DFT results

At the DD-PBE0 on HSE06 geometries level, Cl on O's site next to Ta on Zr's site in monoclinic ZrO2 (P21/c) (charge -1, spin 1/2, on the O site with 3 Zr at a mean 2.09 Å, about C1 symmetry, nucleus: Ta with 6 O at 2.09 to 2.32 Å and 1 Cl at 2.39 Å, part of the defect and with the most spin) (remark: transition-metal guests' couplings missed their lab check; this charge is never the stable one; the orbital term is left out, and may be large; the isotropic part lacks core polarization) shows an A_dip(¹⁸¹Ta) (A∥ = A_iso + 2A_dip) of -52.7 MHz.
According to DD-PBE0 on HSE06 geometries, the Ta(Hf)-Zr(Hf) associate in m-hafnia (charge 0, spin 1/2, about C1 symmetry, nucleus: Ta with 7 O at 2.01 to 2.23 Å, part of the defect and with the most spin) (remark: transition-metal guests' couplings missed their lab check; the orbital term is left out, and may be large; the isotropic part lacks core polarization) has an A_dip(¹⁸¹Ta) (A∥ = A_iso + 2A_dip) of 82.2 MHz.